Calculated properties

At the PET-OMat-S (machine-learned potential) level, ordered PbSnTe0.5Se1.5 (space group I4/mmm) (remark: doubtful: the cell and its end members may not have kept one structure) shows a PbSnTe2–PbSnSe2 mixing energy (P4/mmm endmembers as reference) of 22.54 meV per atom.